crystal	space group	method	result
RhNiLa3	C2/m, No. 12	DFT (r2SCAN)	single-crystal elastic constant C11 43.4 GPa; single-crystal elastic constant C12 33.0 GPa; single-crystal elastic constant C13 26.5 GPa; single-crystal elastic constant C22 71.1 GPa; single-crystal elastic constant C23 28.1 GPa; single-crystal elastic constant C33 54.1 GPa
C3HI2NS	P21/c, No. 14	r2SCAN+rVV10	mean Bader atomic volume of carbon 10.5 Å^3; mean Bader atomic volume of hydrogen 6.8 Å^3; mean Bader atomic volume of nitrogen 15.2 Å^3; mean Bader atomic volume of sulfur 26.0 Å^3; mean Bader atomic volume of iodine 44.2 Å^3
LiPdCl4	P-1	r2SCAN+rVV10	single-crystal elastic constant C44 6.9 GPa; single-crystal elastic constant C55 7.2 GPa; single-crystal elastic constant C66 17.7 GPa; single-crystal elastic constant C14 1.2 GPa; single-crystal elastic constant C15 -0.1 GPa; single-crystal elastic constant C16 0.9 GPa
C15H14N3O2Pd	P-1, No. 2	r2SCAN+rVV10	mean atomic volume 9.6 Å³ per atom
Nb5Ta2	R-3m, No. 166	DFT (r2SCAN)	interband ε_2 at 3 eV 19; interband ε_2 at 5 eV 24
PbCa2Rb3F9	P-3m1, No. 164	DFT (r2SCAN)	mean Bader atomic volume of rubidium 27.8 Å^3; mean Bader atomic volume of calcium 11.3 Å^3; mean Bader atomic volume of lead 20.5 Å^3; mean Bader atomic volume of fluorine 17.6 Å^3
In3I2Cl	I4/mmm, No. 139	r2SCAN+rVV10	mean Bader effective charge Q_B of In 0.67 e; mean Bader effective charge Q_B of I -0.62 e; mean Bader effective charge Q_B of Cl -0.78 e
Zn7Pd4Y3	C2/m, No. 12	DFT (r2SCAN)	Y 4d projected DOS at the Fermi level (states/eV per Y atom) 0.88; Pd 4d projected DOS at the Fermi level (states/eV per Pd atom) 0.15; Zn 3d projected DOS at the Fermi level (states/eV per Zn atom) 0.008
Ag3LiRb2F12	R-3, No. 148	r2SCAN with spin–orbit coupling	spin-splitting energy ΔE (VB) 0.00 meV; valence-band linear Rashba/Dresselhaus spin-splitting coefficient 0.00 eV Å; spin splitting of the conduction band 0.00 meV; spin-splitting strength α in the conduction band 0.00 eV Å
Ni9VY2	P4/mmm, No. 123	DFT (r2SCAN)	wavelength of the reflectance dip 700 nm; reflectance at the dip 56 %
IrAsSe	P213, No. 198	DFT (r2SCAN)	iridium 5d occupation number per atom 7.9; Ir 5d-band center vs. VBM (occupied states) -2.43 eV; arsenic 4s occupation number per atom 1.7; As 4s-band center vs. VBM (occupied states) -10.71 eV; arsenic 4p occupation number per atom 3.3; As 4p-band center vs. VBM (occupied states) -3.44 eV
BaSrBiInO6	P42/nnm	DFT (r2SCAN)	shortest Bi–O distance 2.10 Å; shortest In–O distance 2.15 Å; shortest Sr–O distance 2.53 Å; shortest Ba–O distance 2.76 Å
Sn2Rh3Mg	Cmmm, No. 65	DFT (r2SCAN)	DOS at the Fermi level (SOC included) 0.30 per eV per atom
CeKO2	R-3m, No. 166	r2SCAN+U	E(VB) − E(VB−1) in the spin channel of the valence-band maximum 0.00 eV
6H-lead diiodide	-	r2SCAN+rVV10	m_h (∥ ab) 1.4 m_0; effective hole mass along the crystallographic c axis 0.86 m_0
Al5Y	P6322, No. 182	DFT (r2SCAN)	ratio of absorption cross-section to particle volume for a small sphere suspended in water at wavelengths of 400 to 700 nm 8.1 μm²/μm³; ratio of absorption cross-section to particle volume for a small sphere suspended in water at wavelengths of 700 to 1350 nm 2.2 μm²/μm³
Cs2SrAs2O7	C2/c	DFT (r2SCAN)	mean Bader atomic volume of cesium 34.2 Å^3; mean Bader atomic volume of strontium 17.6 Å^3; mean Bader atomic volume of arsenic 8.0 Å^3; mean Bader atomic volume of oxygen 17.7 Å^3
CrMg6S8	Fm-3m, No. 225	DFT (r2SCAN)	ratio of absorption cross-section to particle volume for a small sphere suspended in water at wavelengths of 400 to 700 nm 2.5 μm²/μm³; ratio of absorption cross-section to particle volume for a small sphere suspended in water at wavelengths of 700 to 1350 nm 8.8 μm²/μm³
VCrSe4	P2/m, No. 10	r2SCAN+rVV10	mean Bader effective charge Q_B of Cr 1.19 e; mean Bader effective charge Q_B of V 1.42 e; mean Bader effective charge Q_B of Se -0.65 e
Cs3Cd2Br7	I4/mmm	r2SCAN+rVV10	calculated E_g^dir 2.52 eV
cubic potassium hexabromostannate(IV)	-	r2SCAN+rVV10	Br 4p-band center vs. VBM (occupied states) -1.44 eV
In3CuCa2	Cm, No. 8	DFT (r2SCAN)	single-crystal elastic constant C46 7.0 GPa
V2AcRb3O8	P-3m1, No. 164	DFT (r2SCAN)	energy above the convex hull 0.0 meV/atom; atomisation energy per atom 5.46 eV/atom; D_calc 4.39 g/cm³; ΔE_f with SOC -2.753 eV/atom
Th6RuSn2	P-62m	DFT (r2SCAN)	ħω_p 2.63 eV; √⟨v_F²⟩ 2.94 ×10⁵ m/s; ρλ 22.7 ×10⁻¹⁶ Ω m²; smallest principal plasma frequency 2.09 eV; largest principal plasma frequency 3.47 eV; product of resistivity and electron mean free path along the most favourable axis 13.7 ×10⁻¹⁶ Ω m²